Calculated properties

CrRu4Ga3 [I4/mmm]
functional: r2SCAN meta-GGA
interband part of Im ε(ω) at a photon energy of 3 eV: 17
interband part of Im ε(ω) at a photon energy of 5 eV: 7.9